Calculated properties

* GdSF (P4/nmm), As substituting for S, 1 in 8: r2SCAN meta-GGA total magnetization of the cell 57 μ_B, maximum atom-resolved spin moment 6.995 μ_B
* mercury sulfide (P42/mnm, #136), (001)-oriented surface, 12.5 Å slab: r2SCAN meta-GGA ionization energy 5.90 eV [experimental value: HgS (phase not stated): ionisation energy = 5.9 eV (photoelectric threshold)]
* Au3In4Bi3 (P3m1), (11-20) surface, 6.7 Å film: HSE12 (remark: doubtful: it includes the strain energy of another functional's geometry) surface energy γ 0.34 J/m^2
* PtAlO4 (I41md, #109), S incorporated on the O sublattice (next to 2 Al and 1 Pt), sublattice concentration 1/16: r2SCAN meta-GGA length of lattice vector c 6.044 Å, ⟨d⟩ from the doped site to its 3 NNs 2.205 Å, ΔV/V (per-atom volumes) 4.751 %
* FePdNi6 (P-6m2, #187), neutral Ni vacancy (site 2 of 2), calculated in a cell of 24 atoms: DFT (PBEsol) DOS within ~0.4 eV of EF 1.213 states/eV per atom, near-EF spin polarization -61.22 %, total magnetization of the cell 20.53 μ_B, maximum atom-resolved spin moment 2.949 μ_B
* La2PdZn4Ga3 (P-4m2, #115), neutral La vacancy, relative to the pure elements, supercell of 30 atoms: HSE06 hybrid DFT (remark: doubtful: it includes the strain energy of another functional's geometry) energy of formation 4.27 eV
* Cu7GaAl4 (P-1, #2), neutral Ga on the Al site (next to 4 Al and 8 Cu), calculated in a cell of 24 atoms: HSE06 hybrid DFT DOS within ~0.4 eV of EF 0.183 states/eV per atom
* InAl2BP4 (C2, #5), Si incorporated on the B sublattice, sublattice concentration 1/6: r2SCAN meta-GGA substitutional energy -0.70 eV